Calculated properties

We ran PBE on lanthanum lead tin oxide (La2PbSnO6) (I4/m, tetragonal) and found that its volume is 16 Å³ per atom.

When MoSeTe (P-6m2, hexagonal) is calculated with PBE+D3(BJ), the calculated smallest direct gap is 0.682 eV.

We ran PBEsol on Ta5Nb (P2/m) (+1.2% uniaxial strain along [001]) and found that its lattice constant a is 2.827 Å, its lattice constant b is 4.617 Å, its lattice constant c is 8.143 Å, its density is 15.59 g/cm³, its mean distance to the nearest neighbour is 2.826 Å and its shortest distance from Ta to its first shell of neighbours is 2.825 Å.

We ran PBE+D3(BJ) on TaNBr (P3m1, trigonal) (under an applied pressure of 4.5 GPa) and found that its lattice constant a is 3.223 Å, its lattice constant c is 21.43 Å, its density is 9.469 g/cm³, its mean distance to the nearest neighbour is 2.258 Å, its shortest distance from N to its first shell of neighbours is 1.724 Å and its longest distance from N to its first shell of neighbours is 2.060 Å.

We ran r2SCAN on titanium vanadium silicide (TiVSi4) (Amm2, orthorhombic) (+1.2% isotropic strain within the (010) plane) and found that its calculated band gap is 0.0 eV.

When intermetallic RuIr (P-6m2, hexagonal) (+0.5% isotropic strain within the (10-10) plane) is calculated with PBEsol, the volume is 14 Å³ per atom.

We ran PBE on zinc-blende Sn0.5Ge0.5 and found that its bulk modulus is 44 GPa.

When CSi2O6 (C2, monoclinic) is calculated with LAK, the hole mass (harmonic mean over directions) is 2.748 m_e.

When Cu2FeSnS4 (copper iron tin sulphide) (Fmm2, orthorhombic) is calculated with PBE0, the largest spin moment on one atom is 3.412 μB.

We ran PBEsol on a two-dimensional structure of ScInSb2Te6 and found that its lattice constant a is 4.187 Å, its lattice constant b is 7.333 Å, its mean distance to the nearest neighbour is 2.899 Å and its height between the outermost atoms is 7.245 Å.

When Al3PAs2 (P3m1, trigonal) (under an applied pressure of 4 GPa) is calculated with PBE0, the calculated band gap is 2.7 eV.

We ran MACE-MPA-0 (machine-learned potential) on strontium calcium aluminum oxide (SrCaAl2O6) (P4/mmm, tetragonal) (ε = +1.5% along [001], all other strain components zero) and found that its energy relative to the unstrained cell is 1.700 meV/atom and its uniaxial stress, positive in tension is 3.157 GPa.

We ran PET-MAD-S 1.6 (machine-learned potential) on potassium tin tungsten fluoride (K2SnWF12) (Cmmm, orthorhombic) and found that its volume is 17 Å³ per atom.

We ran PET-OMat-S (machine-learned potential) on Li2Pt7Pd7 (C2) and found that its lowest optical phonon at the zone centre (negative if imaginary) is 52.52 cm⁻¹.

We ran MACE-MPA-0 (machine-learned potential) on intermetallic CoFePt2Ni4 (Pmmm, orthorhombic) (-1.6% isotropic strain within the (001) plane) and found that its volume is 12 Å³ per atom.

When calcium zirconium nickel silicide (CaZrNi6Si4) (P6/mmm, hexagonal) is calculated with MACE-MPA-0 (machine-learned potential) (remark: without LO-TO splitting), the highest zone-center phonon frequency is 392 cm⁻¹.

We ran PBEsol on TiGeN2O (Cm, monoclinic) (shear strain of +1.5% between the [001] and [010] directions) (remark: doubtful) and found that its mean electron effective mass is 1.48 electron masses.

We ran r2SCAN on lead aluminum tantalum oxide (Pb2AlTaO6) (P4/mmm, tetragonal) and found that its formation energy is -2.5 eV per atom.

When barium strontium titanium oxide (Ba2SrTi3O9) (Cm, monoclinic) is calculated with MACE-MPA-0+D3(BJ) (machine-learned potential), the lowest optical phonon at the zone centre (negative if imaginary) is 101.0 cm⁻¹.

When indium gallium aluminum nitride (In4GaAlN6) (P3m1, trigonal) (ε = +2% along [11-20], all other strain components zero) is calculated with PET-OMat-S (machine-learned potential), the energy relative to the unstrained cell is 3.876 meV/atom and the uniaxial stress, positive in tension is 4.215 GPa.

When Ni3SO6 (R3, rhombohedral) (+1.5% (0001) biaxial strain, out-of-plane dimension fixed) is calculated with PBE (remark: not the ground state), the largest spin moment on one atom is 1.581 μB, the energy relative to the unstrained cell is 4.929 meV/atom and the mean in-plane stress, positive in tension is 5.310 GPa.

We ran PBEsol on CoPt2Ni (Pmmm) (+3% biaxial strain in the (100) plane, other dimensions held) and found that its density of states within about 0.2 eV of the Fermi level is 1.212 states/eV per atom, its mean Fermi velocity is 3.043 10⁵ m/s, its spin polarisation near the Fermi level is -56.82 %, its largest spin moment on one atom is 1.968 μB, its energy relative to the unstrained cell is 38.44 meV/atom and its mean in-plane stress, positive in tension is 14.83 GPa.

We ran PBEsol on ordered CuI0.25Cl0.75 (P-43m, cubic) and found that its hole mass (harmonic mean over directions) is 0.590 m_e.

We ran PBE+D3(BJ) on WSeTe (R3m, rhombohedral) and found that its calculated smallest direct gap is 1.440 eV.

We ran PET-MAD-S 1.6 (machine-learned potential) on indium gallium aluminum antimonide (InGaAlSb3) (P3m1, trigonal) and found that its volume is 31 Å³ per atom.

We ran vdW-DF-cx on BaPbNb2O6 (Fm-3m) and found that its Poisson's ratio (Hill average) is 0.326, its longitudinal speed of sound in a polycrystal is 6.102 km/s, its transverse speed of sound in a polycrystal is 3.099 km/s and its elastic Debye temperature is 433.8 K.

We ran PBE+U on gadolinium rhodium antimonide (Gd2Rh12Sb7) (P-3, trigonal) and found that its lattice constant a is 10.52 Å and its lattice constant c is 4.082 Å.

We ran PBE on KNi2PBr (I4mm) and found that its formation energy is -0.5 eV per atom.

When CoIrNi2CuAl5 (Pm, monoclinic) is calculated with revTPSS, the density of states within about 0.2 eV of the Fermi level is 0.348 states/eV per atom, the spin polarisation near the Fermi level is 2.49 % and the largest spin moment on one atom is 0.404 μB.

When ordered GaAs0.5Sb0.5 (P-4m2, tetragonal) (fixed In2AsSb cell) is calculated with PBEsol, the elastic constant C44 is 28.30 GPa, the longitudinal speed of sound in a polycrystal is 3.487 km/s, the transverse speed of sound in a polycrystal is 2.375 km/s and the elastic Debye temperature is 245.1 K.

We ran RPBE on a two-dimensional structure of CdF2 (cadmium difluoride) (+3.2% uniaxial strain along the shortest lattice vector, other dimensions fixed) and found that its lowest optical phonon at the zone centre (negative if imaginary) is 212.9 cm⁻¹.

We ran PBEsol on L21 MnNi2Si and found that its net magnetic moment is 0.9 μB per atom.